First-principles data

| compound | system | theory | Δz of Si₂HCl₃ at 75.73 fs [angstrom] | Δz of Si₂HCl₃ at 87.21 fs [angstrom] | Δz of Si₂HCl₃ at 101.1 fs [angstrom] |
|---|---|---|---|---|---|
| initially bare Si(100), with buckled dimers (p(2×2)), then modified (added HCl: 6.8 per nm²) | recoil ejection of Si2HCl3 from the surface, kick along the outward normal to the group Si2HCl3 as a whole, which has 2 Si-Si bonds to the surface and whose Si lies 3.16 Å below the highest atom, 1.18 nm² cell at 0 K, one trajectory after a recoil of 23.22 eV | r2SCAN molecular dynamics | 3.53 | 4.02 | 4.55 |